the reaction Mo(EtCp)2* → Mo(EtCp)* + (EtCp)* on Mo(110) by RPBE//rev-vdW-DF2 -> activation barrier from the adsorbed reactant 0.25 eV
c-[CCCHCHCHCH]* → CCHCHCHCHC* on Ru(10-15) by optB88-vdW//rev-vdW-DF2 (remark: the same calculation in rev-vdW-DF2 missed its lab check) -> activation barrier from the adsorbed reactant 0.65 eV